Q: What does HSE06 give for Mg2SeS3 (Pm)?
A: The energy of mixing from MgSe2 and MgS2 in the R-3m structure is 15.10 meV/atom.